Simulation summary

crystal & case & theory & remark & migration barrier in all three dimensions [eV] \\
\hline
Si & B migration by the vacancy mechanism, diamond-cubic, on Si's site, paired with a vacancy of Si, charge -1, unpaired electrons: 2 & CCSD(T) embedded in RPA+ & The program warned of lost_moment; The region's orbitals weren't clearly set apart from the rest in both structures, so the two regions may not be alike; this method missed its lab check & 2.02 \\